First-principles data

| crystal | symmetry | system | theory | remark | formation energy E_f [eV] |
|---|---|---|---|---|---|
| CsRbHgTe | No. 216 | neutral vacant Rb site (Va_Rb), 32-atom supercell, referenced to the pure elements | r2SCAN | - | 2.56 |
| ordered Mg₂.₅Zn₀.₅In | No. 12 | neutral vacant Zn site (Va_Zn), 32-atom supercell, referenced to the pure elements | PET-OMat-S (machine-learned potential) | - | 0.93 |
| Ir₂Ga | No. 10 | neutral vacant Ga site (Va_Ga), 24-atom supercell, Ga-rich conditions | SOGGA | doubtful: it includes the strain energy of another functional's geometry | 3.04 |
| ordered LuSe₀.₇₅S₀.₂₅ | No. 221 | neutral vacant Lu site (Va_Lu) (next to 6 Se), 32-atom supercell, referenced to the pure elements | r2SCAN | - | -0.73 |
| CaYAu₂Ga₄ | No. 38 | neutral vacant Ga site (Va_Ga) (site 1 of 2), 32-atom supercell, referenced to the pure elements | BEEF-vdW | doubtful: it includes the strain energy of another functional's geometry | 0.96 |
| NbW₃S₅Te₃ | No. 156 | neutral vacant Te site (Va_Te) (site 3 of 3), 36-atom supercell, referenced to the pure elements | rVV10 | - | 1.12 |
| HfPtGe | P31m | neutral Ge vacancy (next to 3 Hf and 6 Pt), 27-atom cell, from the pure elements | PET-OMat-S (machine-learned potential) | - | 0.61 |
| LaNiRuGe₂ | No. 119 | neutral Ru on the Ge site (Ru_Ge), 25-atom supercell, referenced to the pure elements | r2SCAN | - | 1.87 |
| Sr₂RhPt₃Si₄ | No. 115 | neutral vacant Pt site (Va_Pt) (4-fold site), 30-atom supercell, referenced to the pure elements | PBEsol | - | 2.87 |
| Y3AgIn5 | P31m | neutral In vacancy (12-fold site), 27-atom cell, from the pure elements | vdW-DF | doubtful: it includes the strain energy of another functional's geometry | 0.49 |
| ZnSiO3 | R32 | neutral H interstitial, 40-atom cell, from the pure elements | PBEsol | - | 3.17 |
| CrMnCoSi | No. 216 | neutral Cr on the Co site (Cr_Co), 32-atom supercell, referenced to the pure elements | r2SCAN+rVV10 | doubtful: the run may have ended in a false, metastable or unconverged electronic or spin state | 0.20 |
| ScZrSnC | No. 187 | neutral Zr on the Sc site (Zr_Sc), 32-atom supercell, referenced to the pure elements | LDA | doubtful: it includes the strain energy of another functional's geometry | -0.35 |
| MgGa₂Se₂Te₂ | No. 1 | neutral Mg on the Ga site (Mg_Ga) (site 1 of 2), 35-atom supercell, referenced to the pure elements | PET-OMat-S+D3(BJ) (machine-learned potential) | - | -0.55 |
| PtNi5Al6 | Pmmm | neutral O interstitial, 24-atom cell, from the pure elements | r2SCAN | - | -1.29 |
| BaAgSn | No. 129 | neutral vacant Ba site (Va_Ba), 24-atom supercell, referenced to the pure elements | PET-MAD-S 1.6 (machine-learned potential) | - | 2.99 |